First-principles data

crystal, case, method, shortest Al-Al bond length in the cluster [Å], d_min(S_surf) [Å], cluster net charge from Bader analysis [e], sum of the Hirshfeld spin moments of the cluster atoms [μ_B], "E_adh, frozen free-cluster reference (positive = bound) [eV]"
a 5-atom Al cluster on monolayer 1T-SnS2, lowest heaped or upright form, r²SCAN+rVV10, 2.64, 2.27, 5.06, 0.6, 5.77